Calculations on yttrium fluorocarbonate (Y(CO3)F) [#187] with DFT (r2SCAN) yield a calculated direct band gap of 5.98 eV.
Calculations on I2OSr2 [#72] with hybrid DFT (HSE06) yield a calculated direct band gap of 4.51 eV and a calculated band gap with SOC of 4.13 eV.